First-principles data

Si(111), with one H on each top Si atom, after 5.2 exchanges per nm² of H for Cl, one impact of a neutral 25 eV Ar atom, incident along the normal, on a line that passes 1.16 Å from Cl 2.0 Å above the top and 1.16 Å from Si 0.1 Å below the top, slab at 0 K
functional: r2SCAN molecular dynamics
remark: one trajectory, not a mean
largest recoil energy imparted to any one hydrogen atom of the target: 0.24 eV